Calculated properties

At the LAK on r2SCAN geometries level, an O atom (bonded to 1 Ga and 2 Zn; to 1 Ga and 3 Zn without the defect; 2.85 Å from the defect) at interstitial H (charge +1; as a hydroxyl; nearest metals Ga at 2.4 Å, Zn at 2.6 Å, Zn at 2.7 Å, Zn at 2.8 Å and Ga at 3.2 Å) in amorphous In-Ga-Zn oxide (In:Ga:Zn = 1:3:6) (remark: such values missed their lab check; a learned potential made the glass) shows a ¹⁷O quadrupole coupling C_Q (eQV_zz/h) of 4.40 MHz.

According to r2SCAN ΔSCF, a Zn atom (neighbours O at 1.93, 1.94, 1.98 and 2.06 Å; nearest metal Ga at 3.06 Å; 2.32 Å from the defect) at interstitial H (charge +1; as a hydroxyl; nearest metals Zn at 2.3 Å, Ga at 2.4 Å, Zn at 2.6 Å, Zn at 2.8 Å and Ga at 3.1 Å) in amorphous Ga-Zn-O with Ga:Zn = 2:1 (remark: not checked against measurements; a learned potential made the glass; without the cell's charged background, about 0.2 eV higher per unit of positive charge) has a Zn 2p chemical shift in binding energy, referenced to the average of all Zn sites in the defect-free film of 0.32 eV.

According to RPBE//rev-vdW-DF2, SiFI₂* → SiFI* + I* on the Si-terminated tetragonal MoSi₂(112) surface has an activation energy (Ea) relative to the adsorbed reactant state of 0.05 eV.

According to r2SCAN+rVV10//rev-vdW-DF2, splitting of chemisorbed AlF₂ into adsorbed AlF and a fluorine adatom on Al-terminated Al₃Ti(110) (remark: the same calculation in rev-vdW-DF2 missed its lab check) has an activation energy (Ea) relative to the adsorbed reactant state of 0.69 eV.

According to HSE06, Bi on the Zr site in ordered Hf₀.₅Zr₀.₅O₂ in Cmmm (remark: this method missed its lab check) has a maximum stable charge state of 1 e and a lowest thermodynamically stable charge state of -1 e.

According to one-shot HSE06 on r2SCAN+rVV10 orbitals and geometries, a slab model of the tetragonal ZrO₂ (001) surface (P42/nmc, free-standing, 6 cation layers) (orientation referred to a 3.6 Å × 3.6 Å × 5.2 Å cell, in-plane strain εxx = εyy = +1.5%, uncovered faces) (remark: not checked against measurements) has an energy of the equally strained parent crystal relative to the unstrained bulk monoclinic (P21/c) phase of 131.3 meV per cation.

At the PBEsol level, polar orthorhombic (Pca21) ZrO2 with La on 6.25% of the cation sites and compensating vacancies on 1.56% of the O sites ((001) film at +2% biaxial strain, one quasi-random Zr30La2O63 cell, single domain, axis 1 the long one and 3 along the polarization as counted from fluorite) (remark: not checked against measurements) shows an effective piezoelectric coefficient d33,f of a clamped film along the film normal of -6.95 pm/V.

According to ωB97M-V/SMD//B3LYP-D4, the aqueous cleavage of the Si-Si bond of SiH3-SiH3 (a cluster model of silicon) by HF2⁻ with NH4⁺ (3 additional explicit water molecules, 1 M preassociated etchant, associative pathway) (remark: this method missed its lab check) has a gas-phase electronic energy component of the Gibbs free energy of activation at 25 °C of 83.8 kJ mol⁻¹, a ΔΔG‡_solv (continuum model, 25 °C) of -26.1 kJ mol⁻¹, a zero-point component ΔE_ZPE of the Gibbs activation energy at 25 °C of 4.1 kJ mol⁻¹, a thermal correction to ΔH‡ at 25 °C (ZPE not included) of 4.0 kJ mol⁻¹ and a −TΔ‡S (25 °C) of 37.1 kJ mol⁻¹.

At the B3LYP-D4/C-PCM level, the second intermediate in the aqueous cleavage of the Si-O bond of Si(OH)3-OSi(OH)3 (a cluster model of SiO2) by HF with H3PO4 (3 further explicit waters, etchant at 1 mol/L, its parts already together, associative path; at this point: adduct) shows a length of the Si–O bond to the leaving group of 1.882 angstrom, a length of the new Si-F bond of 1.692 angstrom and an angle between the newly bound group and the leaving group at the reaction center of 178 °.

According to TASK, a complex of one indium vacancy and one added hydrogen atom near the boundary between an amorphous Al₂O₃ film and bixbyite-phase In₂O₃(001) (3.7 Å from interface 1, on the bixbyite In₂O₃ side) (remark: one site in one model; shallow levels aren't counted) has an equilibrium charge state (EF at the VBM of bixbyite-phase In₂O₃) of 2 e and an energetically favored defect charge for a Fermi energy at the bottom of the bixbyite In₂O₃ conduction band of -2 e.

At the r²SCAN level, a Zn atom (bonded to 4 O; 3.44 Å from the defect) at interstitial H (charge -1; as H on metal; nearest metals Ga at 1.5 Å, Zn at 2.2 Å, Zn at 2.3 Å, Zn at 2.9 Å and Zn at 3.4 Å) in amorphous Ga-Zn-O with Ga:Zn = 1:2 (remark: not checked against measurements; a learned potential made the glass; usually not the lowest form at this charge; without the cell's charged background, about 0.2 eV higher per unit of positive charge; with the core hole its sign may differ) shows an initial-state Zn 1s core-level binding energy shift relative to the Zn average in the defect-free film of 0.18 eV and a change in the atom's initial-state Zn 1s binding energy on introducing the defect of -0.14 eV.

According to r²SCAN, an O atom (bonded to 2 Ga and 1 Zn; to 1 In, 2 Ga and 1 Zn without the defect; 2.85 Å from the defect) at interstitial H (charge -1; as a hydroxyl; nearest metals Ga at 2.4 Å, Zn at 2.5 Å, In at 3.1 Å, Ga at 3.4 Å and Zn at 3.7 Å) in a-In–Ga–Zn–O with cation ratio In:Ga:Zn = 1:3:2 (remark: such values missed their lab check; a learned potential made the glass; it may ionize in a larger cell; metals trap two of the electrons, and in HSE06 such forms are almost never as stable as charge +1) has a ¹⁷O quadrupole coupling C_Q (eQV_zz/h) of 4.56 MHz and an electric-field-gradient (EFG) asymmetry η of 0.69.

At the r2SCAN-D4/SMD//B3LYP-D4 level, HF-assisted hydrolysis of the Si-Cl bond of Si(SiH₃)₃-Cl (cluster model of halogen-etched Si) in water (extra explicit waters: 3, etchant: 1 M, mechanism: associative) (remark: this method missed its lab check) shows a Gibbs free energy of the reactant complex relative to the separated reactants at 25 °C of 30.7 kJ mol⁻¹, a Gibbs free energy of the intermediate (adduct) relative to the separated reactants at 25 °C of 32.6 kJ mol⁻¹, a ΔG(TS2, Si–Cl cleavage + H transfer) vs. separated reactants at 25 °C of 32.9 kJ mol⁻¹ and a ΔG(separated reactants → product complex) at 25 °C of 10.9 kJ mol⁻¹.

According to r²SCAN, a Zn atom (bonded to 4 O; 2.01 Å from the defect) at an O vacancy holding one H (charge -1; as H on metal; the missing O was bonded to 1 Ga and 3 Zn; nearest metals Zn at 1.8 Å, Zn at 1.9 Å, Zn at 2.0 Å, Ga at 3.0 Å and In at 3.3 Å) in amorphous InGaZnO₄ (a-InGaZnO₄) (remark: such values missed their lab check; a learned potential made the glass; it may ionize in a larger cell; metals trap two of the electrons, and in HSE06 such forms are almost never as stable as charge +1) has a ⁶⁷Zn quadrupole coupling C_Q (eQV_zz/h) of 24.9 MHz and an electric-field-gradient (EFG) asymmetry η of 0.36.

According to PBEsol, rutile TiO2 with 2 B for Ti and 1 O vacancy in 16 formula units (lowest arrangement found, stress-free, space group P1, the ideal rutile cell's axes a ≤ b) (remark: the same calculation in PBEsol on the r2SCAN+rVV10 structure missed its lab check) has an aa component of the electronic dielectric tensor of 6.35, a clamped-ion permittivity along the b axis of 6.44 and a high-frequency dielectric constant along c of 7.13.

According to optB88-vdW//rev-vdW-DF2, the SiHF₂_ads → SiHF_ads + F_ads step on the Ru/Si-terminated surface of CsCl-type RuSi(110) (remark: not checked against measurements) has a reaction energy for separately adsorbed reactants and products of 0.79 eV.

At the scalar-relativistic MP2 level, an isolated pair of neutral Ti and W atoms (lowest electronic state found, head-on collision, by centre-of-mass energy) (remark: not checked against measurements; lacks spin-orbit coupling, which matters here) shows a distance of closest approach at 100 eV of 1.034 angstrom.

At the r2SCAN ΔSCF level, a Ti atom (bonded to 1 H at 1.71 Å and 6 N at 2.11 to 2.17 Å; bonded to the added H; 2.1 Å into the electrode from the electrode's outer plane) at interstitial H (3.1 Å into the electrode from the electrode's outer plane) in a stack of TiN(001)/HfO₂(010)/TiN(001) heterostructure with HfO₂ in the monoclinic phase (remark: atoms' shifts narrowly missed their lab check; one small model of the interface; the stack has a lower, rebuilt form) shows a XPS binding-energy shift of Ti 2p from the same atom's defect-free value of -0.02 eV.

According to harmonic transition-state theory on optB88-vdW//rev-vdW-DF2, the reaction Ir(EtCp)(chd)* → Ir(EtCp)* + chd* on Ir(111) (chd: 1,3-cyclohexadiene) (remark: the same calculation in rev-vdW-DF2 missed its lab check on barriers; the path may rise further; only an estimate, as no saddle converged) has a log₁₀ of the forward rate constant kf (s⁻¹) at 200 °C of 6.5, a log₁₀ of the forward rate constant kf (s⁻¹) at 300 °C of 7.7, a log₁₀ of the forward rate constant kf (s⁻¹) at 400 °C of 8.5, a log10(k_rev/s⁻¹) at 300 °C, per site at unit coverages of -18.3 and a log10 of the reactive sticking coefficient at 300 °C of 0.0.

At the LDA level, perovskite BaTiO3 ((110) film at -2% biaxial strain, space group Amm2, pseudocubic axes a ≤ b, single domain at 0 K and fixed strain) (remark: the same calculation in r2SCAN+rVV10 missed its lab check; the field probably drives it into or near another form; the cell is polar, so this may be a frozen ferroelectric's response; r2SCAN+rVV10 missed a lab check of how strain shifts anatase's soft mode) shows an out-of-plane ΔP at 1 MV/cm (softer polarity) of 8.65 μC/cm² and an energy density ∫E dP on charging to 1 MV/cm in the softer of the two out-of-plane directions of 5.12 J/cm³.

According to r2SCAN+rVV10, a surface N atom (bonded to 5 Ti, and to Si of the adsorbate; 0.3 Å above the adsorbate-free surface's top heavy atom) beside the adsorbed product of the step SiMe3Cl → SiMe3* + Cl* on bare (100) face of TiN (coverage 0.86 × 10¹⁴ cm⁻²) (remark: the product may have lower forms) has a smallest bonded N–Ti distance of 2.24 angstrom, a N-Ti bond length (max) of 2.39 angstrom and a substrate–adsorbate bond distance d(N–Si) of 1.76 angstrom.

According to r2SCAN+rVV10, scandium replacing gallium paired with a vacancy of nitrogen at the 180-degree domain wall on (21-30) in wurtzite GaN (IDB* wall with one kink per 2.5 unit cells, moving by kink propagation, q = +1, defect sites (0.333, 0.667, 0) and (-0.333, 0.333, 0) in the non-polar parent cell, wall area per defect 87 Å²) has a distance from Sc to its nearest bonded neighbour at the lowest-energy domain-wall site of 2.01 angstrom, a Bader atomic charge of Sc in the minimum-energy configuration at the domain wall of 1.84 e, a shortest bond length of Sc in the energetically favored domain of 2.02 angstrom and a Sc Bader charge in the more stable domain of 1.83 e.

At the rev-vdW-DF2 level, Ir(Me-amd)(CO)2 adsorbed on Al/Ir-terminated IrAl(110) (Me-amd: N,N'-dimethylacetamidinate) shows a shortest adsorbate-to-substrate Ir–Al bond distance of 2.41 angstrom, a shortest bond from adsorbate Ir to surface Ir of 2.66 angstrom, a shortest adsorbate-to-substrate N–Ir bond distance of 2.15 angstrom, a shortest adsorbate-to-substrate N–Al bond distance of 2.04 angstrom, a shortest adsorbate-to-substrate C–Ir bond distance of 2.00 angstrom and a d_max(C-N) within the adsorbate of 1.48 angstrom.

According to r2SCAN+rVV10, one Ag atom on free-standing graphene with a trivacancy (where it lands) has a Bader partial charge of silver of 0.45 e, an atomic moment of silver by Hirshfeld analysis of 0.00 μ_B, a net magnetic moment (spin) of 0 μ_B and a r_min(Ag–C) of 2.12 angstrom.